- C14 ScMn$_{2}$ [P6$_{3}$/mmc, hexagonal], no spin: r2SCAN meta-GGA shear modulus G 23 GPa, E-modulus 67 GPa
- Bi$_{13}$O$_{12}$Cl$_{15}$ [P$\bar{1}$, triclinic], no spin: r2SCAN+rVV10 shear modulus G 17.8 GPa, E-modulus 45.2 GPa
- La$_{2}$AsTe [I4$_{1}$/amd, tetragonal]: r2SCAN meta-GGA shear modulus G 35 GPa, E-modulus 90 GPa
- ScAlBC [P-3m1]: r2SCAN meta-GGA shear modulus G 151 GPa, E-modulus 353 GPa